amorphous Ga-Zn oxide (Ga:Zn = 5:1), Ga atom (neighbours O at 1.81, 1.87, 1.90 and 1.92 Å; nearest metal Ga at 3.08 Å; 4.01 Å from the defect) at an O vacancy (charge +1; the missing O was bonded to 3 Ga; nearest metals Ga at 1.8 Å, Ga at 1.9 Å, Ga at 2.9 Å, Zn at 3.7 Å and Ga at 3.7 Å) / LAK on r2SCAN geometries (remark: a learned potential made the glass; this form is never the stable one in HSE06) / atomic s spin population ρ_s in the PAW sphere: 0.013 electrons / spin-up minus spin-down p occupancy of the atom's PAW sphere: 0.010 electrons / d contribution to the atomic spin moment inside the PAW sphere: 0.001 electrons
amorphous InGaZnO4 of low density (4.75 g/cm³), H atom (neighbours Zn at 1.65 Å (which has 3 O), In at 2.08 Å (5 O); nearest O at 2.48 and 2.62 Å) at interstitial H (charge 0; as H on metal; nearest metals Zn at 1.6 Å, In at 2.1 Å, Zn at 3.2 Å, In at 3.5 Å and Ga at 3.6 Å) / DFT-r2SCAN (remark: a learned potential made the glass; the structure isn't a minimum in HSE06; this form is never the stable one in HSE06) / atomic s spin population ρ_s in the PAW sphere: 0.147 electrons